Within transition-state theory on optB88-vdW//r2SCAN+rVV10, the reaction O-H* + RuO4 → O-RuO3(OH)* on amorphous Ta2O5 surface bearing 4.7 OH groups per nm² (1.27 nm² supercell, gas pressure 10 Pa) (remark: r2SCAN+rVV10 missed its lab check on sticking probabilities; a lower path may exist; one patch of a glass that a learned potential made; the slab has a lower form) is found to have a Arrhenius activation energy of the reaction from the adsorbed state (250 °C) of 1.36 eV, a log10 of the rate constant of the reaction from the adsorbed state in s⁻¹ (250 °C) of -2.1, a log10 of the reverse rate constant in s⁻¹ (250 °C) of 9.9 and a log10 of the forward rate per site in s⁻¹, ignoring the reverse reaction (250 °C) of -7.5.
Within rev-vdW-DF2, the reaction Ti(CH3CH(CH3)O)4(g) + 3 Al(C2H5)3(g) → Al3Ti(s) + 4 CH3C(CH3)O(g) + 9 C2H4(g) + 13/2 H2(g) (remark: this method missed its lab check, putting depositions too far uphill) is found to have an electronic reaction energy of 13.59 eV, a reaction free energy with each gas at 1 bar (200 °C) of 1.57 eV, a reaction free energy with each gas at 1 bar (300 °C) of -0.53 eV and a reaction free energy with each gas at 1 bar (400 °C) of -2.61 eV.
Within DD-PBE0 on HSE06 geometries, the point defect Tc_{i} in diamond cubic silicon (space group Fd-3m, No. 227) (charge -1, spin 1, about Td symmetry, nucleus: Si with 4 Si at 2.35 to 2.36 Å, 8.17 Å from the atom with the most spin, mean of 12 alike) (remark: sensitive to the k-mesh; the isotropic part lacks core polarization) is found to have an isotropic ²⁹Si hyperfine coupling a of -2.95 MHz and an axial ²⁹Si hyperfine coupling b (A∥ = a + 2b) of -0.22 MHz.
The point defect Cl_{i} in cobalt aluminide (CoAl) (space group Pm-3m, No. 221) (in equilibrium with Cl2 at 1 bar, compound phases excluded) was studied in r2SCAN+rVV10 on rescaled r2SCAN geometries (remark: not checked against measurements; run without spin, though r2SCAN would give the crystal moments; the small cell strains the interstitial, raising its energy), where its log10 of the solubility in Cl atoms per host atom (100 °C) equals -107.2, its log10 of the solubility in Cl atoms per host atom (400 °C) equals -61.4 and its log10 of the solubility in Cl atoms per host atom (800 °C) equals -40.1.